When decohesion at a (111) layer of interstitial helium atoms in elemental silicon [Fd$\bar{3}$m, #227] (1 He per 4 primitive in-plane unit cells (planar density 1.95 × 10¹⁴ cm⁻²), electrically neutral cell, cleaved between layers initially 2.36 Å apart, He on the relaxed fracture surface) is calculated with DFT-r2SCAN (remark: the height means little; the guest has left the surface), the vertical position of He with respect to the outermost host atom (positive outward) is 5.43 Å. We ran DFT-r2SCAN on (11$\bar{2}$6)[1$\bar{1}$00] symmetric tilt grain boundary in hcp Ru (remark: not checked against measurements) and found that its W$_{sep}$ (work of separation) is 4.88 J m⁻². We ran r2SCAN on HSE06 geometries on a Cu interstitial (Cu$_\text{i}$) in monoclinic hafnium dioxide [P2$_1$/c, #14] (charge +2, spin 1/2, about Ci symmetry, nucleus: Cu with 4 O at 1.90 to 1.91 Å and 2 Hf at 2.55 Å, part of the defect and with the most spin) (remark: transition-metal guests' couplings missed their lab check; the orbital term is left out, and may be large) and found that its axial hyperfine parameter b of copper-63 (A∥ = a$_{iso}$ + 2b) is -226 MHz. When a N-on-O substitution (NO) in indium gallium zinc oxide [P2/m, #10] (Ga and Zn ordered in rows, charge 0, spin 1/2, on the O site with 2 Ga and 2 Zn at a mean 2.03 Å, about Cs symmetry, nucleus: Zn with 4 O at 1.95 to 1.99 Å, 2.5 Å from the atom with the most spin) is calculated with r2SCAN on HSE06 geometries, the ⁶⁷Zn electric quadrupole coupling e²qQ/h is -6.07 MHz and the integrated spin magnetization in the atom's Voronoi volume is 0.022 electrons. We ran PBEsol + Landauer transport on the chlorine-containing Σ = 3 (110) twist boundary in body-centred cubic Mo (substituted for Mo, areal solute concentration 4.75 atoms/nm²) (remark: the same calculation in r2SCAN missed its lab check on pure metals' clean boundaries; may not be converged) and found that its RA_doped − RA_clean is 0.314 fΩ m², its AR is 1.05 fΩ m², its mean electron reflection probability is 55.8 % and its Landauer G/A is 0.5292 ×10¹⁵ S/m². When Na$_\text{i}$ migration in alpha-quartz silicon(IV) oxide (path: the lowest for long-range travel along one line, charge +1) is calculated with DFT-r2SCAN (remark: not checked against measurements), the activation energy for migration under hydrostatic strain, volume change -1.5% is 0.074 eV, the activation energy for migration under hydrostatic strain, volume change +1.5% is 0.067 eV, the hopping barrier for (001) biaxial strain of -2% is 0.081 eV, the hopping barrier for (001) biaxial strain of +2% is 0.063 eV, the migration energy at -1% strain under uniaxial stress along [100], most favorable orientation is 0.101 eV and the migration energy at +1% strain under uniaxial stress along [100], most favorable orientation is 0.059 eV. We ran r2SCAN+rVV10 on the reaction Al-O + H2S → Al-SH + H-O of one molecule with one Al-O bond in amorphous Al2O3 (at one 1.82 Å bond picked as typical, with the attacked Al bonded to 5 O, and the leaving O to 3 Al at angles of 118° and 132° to the bond) (remark: this method missed its lab check on reaction energies; a learned potential made the glass; other bonds change too; the search is unsure in glasses with a metal; the attacked bond doesn't fully break; includes a lasting rearrangement of the glass) and found that its ΔG$_r$ (T = 25 °C, p$_i$ = 1 bar for every gas) is 3.68 eV, its ΔG$_r$ (T = 400 °C, p$_i$ = 1 bar for every gas) is 4.39 eV and its ΔG$_r$ (T = 900 °C, p$_i$ = 1 bar for every gas) is 5.30 eV. When Pd on Cu's site at the 1/2⟨110⟩ edge dislocation in Cu [Fm-3m] (Burgers vector 1/2⟨110⟩, line along ⟨112⟩, glide plane (111), one defect per 8.7 Å of line) is calculated with RPBE on PBEsol geometries (remark: the same calculation in r2SCAN missed its lab check), the defect–dislocation binding energy, positive for attraction is 0.11 eV. We ran DFT-r2SCAN on an O atom (bonded to 2 In and 1 Ga; to 2 In, 1 Ga and 1 Zn without the defect; 2.51 Å from the defect) at an O vacancy (charge +2; the missing O was bonded to 1 Ga and 2 Zn; nearest metals Zn at 2.4 Å, Ga at 2.5 Å, Zn at 2.7 Å, Zn at 3.0 Å and Zn at 3.4 Å) in amorphous In-Ga-Zn-O (In:Ga:Zn = 5:1:3) (remark: such values missed their lab check; a learned potential made the glass; includes a lasting rearrangement of the glass; the sign means little, as η is near 1) and found that its ¹⁷O quadrupole coupling constant (C_Q) is 4.45 MHz and its η (EFG) is 0.98. We ran r2SCAN+rVV10//rev-vdW-DF2 on CH$_3$NC(CH$_3$)NCH$_2$/Al$_3$Sc(111) with mixed Al/Sc termination (remark: the same calculation in rev-vdW-DF2 missed its lab check on binding energies) and found that its ΔG$_{ads}$ (harmonic approximation, 200 °C, 10 Pa) is -1.86 eV, its ΔG$_{ads}$ (harmonic approximation, 300 °C, 10 Pa) is -1.57 eV and its ΔG$_{ads}$ (harmonic approximation, 400 °C, 10 Pa) is -1.27 eV. We ran PBE0-D3(BJ) on r2SCAN+rVV10 geometries on the reaction Si-H + H2S → Si-SH + H2 of one molecule with one Si-H bond in amorphous hydrogenated silicon nitride (SiN:H) with 20 atomic percent hydrogen (simulation cell Si$_{44}$N$_{62}$H$_{26}$) (for a single site chosen for its low-energy product, bond length 1.48 Å, the Si under attack bound to 1 H and 3 N and the departing H to 1 Si) (remark: not checked against measurements; the glass is a bond-switching model) and found that its initial-state energy (molecule next to the bond) referenced to the free gas and the bare glass is -0.75 eV.